Simulation summary

HSE06 on r²SCAN geometries gives an In atom (bonded to 6 O at 2.05 to 2.61 Å) in a-InGaZnO4 at a low density of 5.24 g/cm³ (defect-free, melt-quenched sample 8) (remark: such values missed their lab check, which had only other elements; a learned potential made the glass) a C_Q (e²qQ/h) of ¹¹⁵In of -221 MHz. r²SCAN gives an In atom (bonded to 5 O; 3.48 Å from the defect) at an O vacancy holding one H (charge +1; as H on metal; the missing O was bonded to 2 In and 2 Ga; nearest metals Ga at 1.8 Å, Ga at 2.2 Å, In at 2.3 Å, In at 2.7 Å and Ga at 3.5 Å) in amorphous In-Ga oxide (In:Ga = 1:2) (remark: such values missed their lab check, which had only other elements; a learned potential made the glass; includes a lasting rearrangement of the glass) a C_Q (e²qQ/h) of ¹¹⁵In of 388 MHz and an EFG asymmetry parameter η of 0.45. r²SCAN with semicore states gives an In atom (bonded to 6 O at 2.15 to 2.32 Å) in amorphous oxide with a metal composition of In:Ga:Zn = 1:1:4 (defect-free, melt-quenched sample 1) (remark: such values missed their lab check, which had only other elements; a learned potential made the glass) a C_Q (e²qQ/h) of ¹¹⁵In of 166 MHz. LAK on r²SCAN geometries gives an In atom (bonded to 5 O; 3.91 Å from the defect) at an O vacancy holding one H (charge +1; as H on metal; the missing O was bonded to 3 In and 1 Ga; nearest metals In at 2.2 Å, In at 2.2 Å, In at 2.3 Å, Ga at 2.4 Å and In at 3.1 Å) in amorphous oxide with a metal composition of In:Ga:Zn = 4:1:1 (remark: such values missed their lab check, which had only other elements; a learned potential made the glass) a C_Q (e²qQ/h) of ¹¹⁵In of -81 MHz. LAK on r²SCAN geometries gives an In atom (bonded to 5 O at 2.07 to 2.18 Å) (the lower in coupling of 2 such) in amorphous oxide with a metal composition of In:Ga:Zn = 3:2:1 (defect-free, melt-quenched sample 1) (remark: such values missed their lab check, which had only other elements; a learned potential made the glass) a C_Q (e²qQ/h) of ¹¹⁵In of 177 MHz. r²SCAN with semicore states gives an In atom (bonded to 5 O at 2.04 to 2.23 Å) in amorphous oxide with a metal composition of In:Ga:Zn = 1:1:2 (defect-free, melt-quenched sample 6) (remark: such values missed their lab check, which had only other elements; a learned potential made the glass) a C_Q (e²qQ/h) of ¹¹⁵In of -241 MHz. HSE06 on r²SCAN geometries gives an In atom (bonded to 6 O at 2.08 to 2.37 Å) in amorphous oxide with a metal composition of In:Ga:Zn = 3:1:2 (defect-free, melt-quenched sample 2) (remark: such values missed their lab check, which had only other elements; a learned potential made the glass) a C_Q (e²qQ/h) of ¹¹⁵In of 185 MHz. LAK on r²SCAN geometries gives an In atom (bonded to 6 O at 2.13 to 2.30 Å) in glassy In2O3 (defect-free, melt-quenched sample 1) (remark: such values missed their lab check, which had only other elements; a learned potential made the glass) a C_Q (e²qQ/h) of ¹¹⁵In of 104 MHz. HSE06 on r²SCAN geometries predicts that an In atom (bonded to 5 O and 1 H; to 5 O without the defect; 1.91 Å from the defect) at interstitial H (charge -1; as H on metal; nearest metals Ga at 1.6 Å, In at 1.9 Å, Ga at 2.7 Å, Zn at 3.1 Å and Ga at 3.2 Å) in amorphous oxide with a metal composition of In:Ga:Zn = 2:2:1 (remark: such values missed their lab check, which had only other elements; a learned potential made the glass; usually not the lowest form at this charge) has a C_Q (e²qQ/h) of ¹¹⁵In of -171 MHz. HSE06 on r²SCAN geometries predicts that an In atom (bonded to 5 O; to 6 O without the defect; 2.48 Å from the defect) at an O vacancy holding two H (charge +2; as one H on metal and a hydroxyl; the missing O was bonded to 2 In and 1 Zn; nearest metals Zn at 1.9 Å, In at 2.0 Å, In at 2.3 Å, In at 3.2 Å and In at 3.4 Å) in amorphous ternary oxide containing indium and zinc in a mole ratio of 1 to 1 (remark: such values missed their lab check, which had only other elements; a learned potential made the glass) has a C_Q (e²qQ/h) of ¹¹⁵In of 273 MHz. HSE06 on r²SCAN geometries gives an In atom (bonded to 6 O; 3.66 Å from the defect) at interstitial H (charge -1; as a hydroxyl; nearest metals In at 2.5 Å, In at 2.6 Å, In at 2.8 Å, In at 2.8 Å and Zn at 3.4 Å) in amorphous oxide with a metal composition of In:Ga:Zn = 10:1:1 (remark: such values missed their lab check, which had only other elements; a learned potential made the glass; it may ionize in a larger cell; metals trap two of the electrons, and in HSE06 such forms are almost never as stable as charge +1; the sign means little, as η is near 1) a C_Q (e²qQ/h) of ¹¹⁵In of -212 MHz. r²SCAN gives an In atom (bonded to 5 O; 3.87 Å from the defect) at an O vacancy (charge +2; the missing O was bonded to 2 In and 2 Zn; nearest metals In at 2.0 Å, Zn at 2.3 Å, Zn at 2.3 Å, In at 3.0 Å and Zn at 3.4 Å) in amorphous oxide with a metal composition of In:Ga:Zn = 3:1:1 (remark: such values missed their lab check, which had only other elements; a learned potential made the glass; includes a lasting rearrangement of the glass) a C_Q (e²qQ/h) of ¹¹⁵In of -252 MHz and an EFG asymmetry parameter η of 0.88. HSE06 on r²SCAN geometries gives an In atom (bonded to 5 O at 2.06 to 2.43 Å) in amorphous ternary oxide containing indium and gallium in a mole ratio of 1 to 1 (defect-free, melt-quenched sample 4) (remark: such values missed their lab check, which had only other elements; a learned potential made the glass) a C_Q (e²qQ/h) of ¹¹⁵In of -175 MHz. LAK on r²SCAN geometries gives an In atom (bonded to 6 O; to 5 O without the defect; 3.42 Å from the defect) at an O vacancy (charge 0; the missing O was bonded to 3 In and 1 Ga; nearest metals Ga at 1.5 Å, In at 1.8 Å, In at 2.4 Å, In at 3.3 Å and Ga at 3.3 Å) in amorphous ternary oxide containing indium and gallium in a mole ratio of 3 to 1 (remark: such values missed their lab check, which had only other elements; a learned potential made the glass; the sign means little, as η is near 1) a C_Q (e²qQ/h) of ¹¹⁵In of 194 MHz. LAK on r²SCAN geometries gives an In atom (neighbours O at 2.04, 2.07, 2.07 and 2.12 Å; nearest metal Zn at 3.23 Å; 2.21 Å from the defect) at an O vacancy (charge +2; the missing O was bonded to 3 In and 1 Zn; nearest metals In at 2.2 Å, In at 2.6 Å, Zn at 2.7 Å, In at 2.7 Å and In at 3.3 Å) in amorphous oxide with a metal composition of In:Ga:Zn = 2:1:1 (remark: such values missed their lab check, which had only other elements; a learned potential made the glass; includes a lasting rearrangement of the glass) a C_Q (e²qQ/h) of ¹¹⁵In of 294 MHz and an EFG asymmetry parameter η of 0.26. r²SCAN gives an In atom (with a share of the trapped electrons; neighbours O at 2.10, 2.13 and 2.23 Å; nearest metal Zn at 2.61 Å; 4.19 Å from the defect) at an O vacancy holding one H (charge -1; as H on metal; the missing O was bonded to 3 In and 1 Zn; nearest metals In at 2.2 Å, In at 2.2 Å, Zn at 2.3 Å, In at 2.3 Å and Ga at 3.2 Å) in amorphous oxide with a metal composition of In:Ga:Zn = 4:2:3 (remark: such values missed their lab check, which had only other elements; a learned potential made the glass; it may ionize in a larger cell; metals trap two of the electrons, and in HSE06 such forms are almost never as stable as charge +1) a C_Q (e²qQ/h) of ¹¹⁵In of -244 MHz and an EFG asymmetry parameter η of 0.81. r²SCAN with semicore states gives an In atom (bonded to 5 O at 2.09 to 2.22 Å) in amorphous In-Zn oxide (In:Zn = 1:5) (defect-free, quenched sample 2) (remark: such values missed their lab check, which had only other elements; a learned potential made the glass) a C_Q (e²qQ/h) of ¹¹⁵In of 140 MHz. LAK on r²SCAN geometries gives an In atom (bonded to 5 O; 3.39 Å from the defect) at an O vacancy (charge 0; the missing O was bonded to 2 In and 1 Ga; nearest metals In at 1.7 Å, In at 1.7 Å, Ga at 2.6 Å, Ga at 3.1 Å and Ga at 3.3 Å) in amorphous ternary oxide containing indium and gallium in a mole ratio of 2 to 1 (remark: such values missed their lab check, which had only other elements; a learned potential made the glass; it may ionize in a larger cell) a C_Q (e²qQ/h) of ¹¹⁵In of 300 MHz. LAK on r²SCAN geometries predicts that an In atom (bonded to 6 O at 2.09 to 2.32 Å) in amorphous oxide with a metal composition of In:Ga:Zn = 5:1:6 (defect-free, melt-quenched sample 4) (remark: such values missed their lab check, which had only other elements; a learned potential made the glass; the sign means little, as η is near 1) has a C_Q (e²qQ/h) of ¹¹⁵In of -90 MHz. HSE06 on r²SCAN geometries gives an In atom (bonded to 5 O at 2.05 to 2.32 Å) in amorphous oxide with a metal composition of In:Ga:Zn = 1:3:2 (defect-free, melt-quenched sample 5) (remark: such values missed their lab check, which had only other elements; a learned potential made the glass) a C_Q (e²qQ/h) of ¹¹⁵In of 266 MHz. HSE06 on r²SCAN geometries predicts that an In atom (bonded to 5 O; to 4 O without the defect; 3.90 Å from the defect) at an O vacancy holding one H (charge +1; as H on metal; the missing O was bonded to 4 In; nearest metals In at 2.0 Å, In at 2.2 Å, In at 2.8 Å, In at 3.0 Å and In at 3.6 Å) in amorphous ternary oxide containing indium and zinc in a mole ratio of 5 to 1 (remark: such values missed their lab check, which had only other elements; a learned potential made the glass) has a C_Q (e²qQ/h) of ¹¹⁵In of 124 MHz. LAK on r²SCAN geometries predicts that an In atom (bonded to 6 O at 2.09 to 2.41 Å) in amorphous ternary oxide containing indium and zinc in a mole ratio of 2 to 1 (defect-free, melt-quenched sample 2) (remark: such values missed their lab check, which had only other elements; a learned potential made the glass) has a C_Q (e²qQ/h) of ¹¹⁵In of -304 MHz. HSE06 on r²SCAN geometries gives an In atom (bonded to 5 O; 3.90 Å from the defect) at an O vacancy holding one H (charge +1; as H on metal; the missing O was bonded to 3 In and 1 Ga; nearest metals In at 1.9 Å, In at 2.5 Å, In at 2.6 Å, Ga at 2.7 Å and Zn at 3.0 Å) in amorphous In-Ga-Zn oxide (In:Ga:Zn = 1:2:1) (remark: such values missed their lab check, which had only other elements; a learned potential made the glass; includes a lasting rearrangement of the glass) a C_Q (e²qQ/h) of ¹¹⁵In of -225 MHz.